Q: What does PET-OMat-S (machine-learned potential) give for Ba2SrPbSe4 [P2/m]?
A: The Hill-averaged shear modulus GH is 22.47 GPa, the VRH Young's modulus is 56.45 GPa, the Voigt-Reuss-Hill Poisson ratio ν_VRH is 0.256, the longitudinal sound velocity vl (polycrystalline) is 3.557 km/s, the polycrystalline transverse sound velocity is 2.038 km/s and the Debye temperature from elastic constants is 208.1 K.

Q: What does rVV10 give for Sn3WSSe7 [Pm]?
A: The near-Fermi-level density of states (DOS, window half-width ≈ 0.4 eV) is 0.365 states/eV per atom.

Q: What does DFT-r2SCAN give for GaAl5NAs5 [P3m1]?
A: The formation energy is -0.53 eV atom⁻¹.

Task: estimate the DFT-r2SCAN result for AgLa2Y [P4mm].
Answer: V/N 31.0 Å3/atom

Q: What does DFT-HSE06 give for Au2ZnSiS4 [Pmn21] (-3.6% biaxial strain in the (001) plane)?
A: The longest center-to-vertex distance in the S coordination polyhedron is 2.483 angstrom.

Task: estimate the HSEsol+SOC result for BaPtGa [P-6m2].
Answer: calculated band-gap energy 0.00 eV

Q: What does DFT (LDA) give for Ru2CdAl3 [Cmmm]?
A: The calculated band-gap energy is 0.00 eV.

Q: What does DFT-PBEsol give for CrAu3 [Pm-3m] (remark: without LO-TO splitting)?
A: The highest optical phonon frequency at Γ is 185 1/cm.

Task: estimate the SevenNet-0 (machine-learned potential) result for Pt2AgAu [P2/m] (remark: without LO-TO splitting).
Answer: highest optical phonon frequency at Γ 170 1/cm

Task: estimate the PET-OMat-S (machine-learned potential) result for MgMoSe4 [P2/c] (remark: without LO-TO splitting).
Answer: highest optical phonon frequency at Γ 259 1/cm

Q: What does DFT (LDA) give for IrCuAl2 [Fm-3m]?
A: The formation energy is -0.60 eV atom⁻¹.

Q: What does optB88-vdW give for ordered PbSi0.25Ge0.75 [R3m]?
A: The V/N is 31.1 Å3/atom.

Task: estimate the DFT-HSE06 result for ordered Ba2Sb0.5As0.5 [P4/mmm].
Answer: compression modulus 27 GPa

Task: estimate the PET-MAD-S 1.6 (machine-learned potential) result for CsK3GaI5 [P1].
Answer: V/N 46.5 Å3/atom

Q: What does DFT-HSE06 give for Mg2In [Immm]?
A: The formation energy is -0.10 eV atom⁻¹.

Task: estimate the DFT-PBEsol result for Hf2W3CN4 [P3m1].
Answer: electron-phonon resistivity at 300 K 43.1 uOhm cm